Simulation summary

At the r2SCAN linear response, Monte Carlo level, ordered CoSe₀.₃₇₅S₁.₆₂₅ [R3, No. 146] (transition: Curie) shows a linear-response Curie temperature TC of 436 K.